Simulation summary

We ran r2SCAN+rVV10 on a free-standing (100) slab of monoclinic (P21/c) Hf₀.₅Zr₀.₅O₂ with 6 cation layers (hafnium and zirconium occupying alternate planes, 2 H₂O added to each face of the 27 Å² cell) (remark: not checked against measurements) and found that its (d_1,2 − d_bulk)/d_bulk for cation planes numbered from the surface (mean over both sides of the slab) is 0.3 %, its (d_2,3 − d_bulk)/d_bulk for cation planes numbered from the surface (mean over both sides of the slab) is 0.0 % and its (d_3,4 − d_bulk)/d_bulk for cation planes numbered from the surface (mean over both sides of the slab) is -0.1 %.